Simulation summary

When Co3HfIn3Ir3Lu2 (Imm2) is calculated with rev-vdW-DF2 (remark: not the ground state; doubtful: it includes the strain energy of another functional's geometry), the formation energy per atom is -0.42 eV atom⁻¹.
We ran PBEsol on Ge2S5SeSn4 (Cm) and found that its formation energy per atom is -0.39 eV atom⁻¹.
We ran MS1 on A15 AsV3 and found that its formation energy per atom is -0.53 eV atom⁻¹.
We ran LDA on HfS3Se5Sn3 (P3m1) and found that its formation energy per atom is -0.67 eV atom⁻¹.
We ran r2SCAN+rVV10 on Mg2SeTe4Zn3 (R3m) (remark: doubtful: it includes the strain energy of another functional's geometry) and found that its formation energy per atom is -0.80 eV atom⁻¹.
When Cd3HgSTe3 (P3m1) is calculated with r2SCAN, the formation energy per atom is -0.50 eV atom⁻¹.
We ran optB86b-vdW on C2HfTa (R3m) and found that its formation energy per atom is -0.64 eV atom⁻¹.
We ran HSE06 on In3AlN3As (P3m1) and found that its formation energy per atom is -0.10 eV atom⁻¹.
When Hg2Mg2SSeTe2 (Cmm2) is calculated with LDA, the formation energy per atom is -0.61 eV atom⁻¹.
When Pd2ReTi3 (P4/mmm) is calculated with r2SCAN+rVV10, the formation energy per atom is -0.55 eV atom⁻¹.
When Ga3Hg3I3SeTe2 (P31m) is calculated with PET-MAD-S 1.6+D3(BJ) (machine-learned potential), the formation energy per atom is -0.49 eV atom⁻¹.
We ran SevenNet-0 (machine-learned potential) on titanite-type CaGe2O5 (C2/c) and found that its formation energy per atom is -2.12 eV atom⁻¹.
We ran BEEF-vdW on Re2V (I4/mmm) and found that its formation energy per atom is -0.18 eV atom⁻¹.
We ran vdW-DF on ScAsO4 (P2/c) (remark: doubtful: it includes the strain energy of another functional's geometry) and found that its formation energy per atom is -2.09 eV atom⁻¹.
When LaScIn2O6 (R-3) is calculated with SevenNet-l3i5 (machine-learned potential), the formation energy per atom is -2.48 eV atom⁻¹.
We ran HSE06 on B3Al2N3P2 (R3m) and found that its formation energy per atom is -0.39 eV atom⁻¹.
We ran vdW-DF3-opt2 on BaCu2SiSe2Te2 (C2) and found that its formation energy per atom is -0.58 eV atom⁻¹.
We ran PBEsol on C4Ge3Ti (P3m1) and found that its formation energy per atom is 0.29 eV atom⁻¹.
When BW2 (I4/mcm) is calculated with RPA@r2SCAN (remark: doubtful: it includes the strain energy of another functional's geometry), the formation energy per atom is -0.26 eV atom⁻¹. Measurements on BW2 (I4/mcm) find a formation enthalpy of -65.3 kJ/mol (tetragonal C16 CuAl2-type, 298 K).
When TiVGe (I4/mmm) is calculated with WC (remark: doubtful: it includes the strain energy of another functional's geometry), the formation energy per atom is -0.62 eV atom⁻¹.
When TbCo2B2 (I4/mmm) is calculated with r2SCAN (remark: not the ground state), the formation energy per atom is -0.52 eV atom⁻¹.
We ran r2SCAN+SOC on Zr5GeTa2C2 (I4/mmm) and found that its formation energy per atom is -0.06 eV atom⁻¹.
When La2AuAg3 (Pmm2) is calculated with vdW-DF-cx, the formation energy per atom is -0.37 eV atom⁻¹.
We ran MACE-MPA-0 (machine-learned potential) on Ag2CoNi3 (P2/m) and found that its formation energy per atom is 0.25 eV atom⁻¹.
We ran AM05 on Au2CoSnS4 (I-42m) (remark: doubtful: it includes the strain energy of another functional's geometry) and found that its formation energy per atom is -0.05 eV atom⁻¹.
When CuHfP (P-6m2) is calculated with PBEsol, the formation energy per atom is -0.82 eV atom⁻¹.
When AgCu2Pt (Cmmm) is calculated with PET-OMat-S (machine-learned potential), the formation energy per atom is -0.07 eV atom⁻¹.
We ran LDA on LaNiY2 (P4mm) and found that its formation energy per atom is -0.10 eV atom⁻¹.
We ran PET-OMat-S (machine-learned potential) on Ge7SSe5Te (R3m) and found that its formation energy per atom is -0.20 eV atom⁻¹.
When AlAsIn4Sb4 (Imm2) is calculated with PBEsol, the formation energy per atom is -0.10 eV atom⁻¹.
We ran SOGGA on Mo2AuC (R-3m) and found that its formation energy per atom is -0.03 eV atom⁻¹.
We ran LDA on NbZr3C4 (Pmmm) (remark: doubtful: it includes the strain energy of another functional's geometry) and found that its formation energy per atom is -0.91 eV atom⁻¹.